Formula  Case  Method  Remark  Result
Si-doped GaSb (F-43m, 5.5×10²⁰ cm⁻³, 3.12% of Ga sites substituted)  periodic array of neutral dopants, at the undoped r2SCAN+rVV10 lattice, no spin-orbit coupling  r2SCAN  not checked against measurements  calculated undoped host band gap 0.506 eV
4H-SiC (P63mc) at a substitutional N doping level of 3.8×10²⁰/cm³ (0.781% of Si lattice sites)  periodic array of neutral dopants, site beside 4 C (quasi-cubic), at the undoped r2SCAN lattice, site symmetry m, no spin-orbit coupling  r2SCAN  not checked against measurements  calculated undoped host band gap 2.605 eV
ZnO:Sc (P6_3mc, N_Sc = 5.9×10²⁰ cm⁻³, substitutional on 1.39% of the Zn sublattice)  periodic array of neutral dopants, at the undoped r2SCAN lattice, no spin-orbit coupling  LAK on r2SCAN geometries  not checked against measurements  calculated undoped host band gap 1.463 eV
Cl-doped InAs (F-43m, 5.6×10²⁰ cm⁻³, 3.12% of As sites substituted)  periodic array of neutral dopants, at the undoped r2SCAN+rVV10 lattice, site symmetry mm2, no spin-orbit coupling  LAK on r2SCAN geometries  not checked against measurements  calculated undoped host band gap 0.588 eV
heavily arsenic-doped AlN (P63mc, 2.78% of the nitrogen replaced, 1.3×10²¹ dopant atoms/cm³)  periodic array of neutral dopants, at the undoped r2SCAN lattice, no spin-orbit coupling  LAK on r2SCAN geometries  not checked against measurements  calculated undoped host band gap 5.365 eV; energy separation of filled and empty bands in the doped crystal at the calculated k-points 4.241 eV
Al-doped ZnTe (F-43m, 5.6×10²⁰ cm⁻³, 3.12% of Zn sites substituted)  periodic array of neutral dopants, at the undoped r2SCAN+rVV10 lattice, no spin-orbit coupling  r2SCAN  not checked against measurements  calculated undoped host band gap 1.862 eV
Se-doped In₂O₃ (Ia-3, 9.5×10²⁰ cm⁻³, 3.12% of In sites substituted)  periodic array of neutral dopants, site beside 6 O, at the undoped r2SCAN lattice, site symmetry 1, no spin-orbit coupling  r2SCAN  not checked against measurements  calculated undoped host band gap 1.647 eV
BAs:C (F-43m, [C] = 1.1×10²¹ cm⁻³, 3.12% of the B sublattice)  periodic array of neutral dopants, at the undoped r2SCAN lattice, no spin-orbit coupling  HSE06 on r2SCAN geometries  not checked against measurements  calculated undoped host band gap 1.825 eV